Computed values

According to transition-state theory on r2SCAN+rVV10, one CH4 molecule in normal-density SiO$_2$ continuous random network generated by bond switching (at one cell's bottleneck, in a ring of 7 Si and 7 O atoms, centred 2.23 Å from the nearest atom of the undisturbed glass, closest contact H to O 1.95 Å) (remark: not checked against measurements; the glass is a bond-switching model; uncertain by an order of magnitude or more; a real film may be far more permeable) has a log₁₀ gas permeability in mol·m/(m²·s·Pa), that cell, dilute limit, 25 °C of -40.0, a log₁₀ gas permeability in mol·m/(m²·s·Pa), that cell, dilute limit, 200 °C of -30.9, a log₁₀ gas permeability in mol·m/(m²·s·Pa), that cell, dilute limit, 400 °C of -26.2 and a log₁₀ gas permeability in mol·m/(m²·s·Pa), that cell, dilute limit, 900 °C of -21.4.